Computed values

According to r2SCAN, Zn(N₃)₂ (111̄) in C2 has an E_surf of 0.34 J/m^2.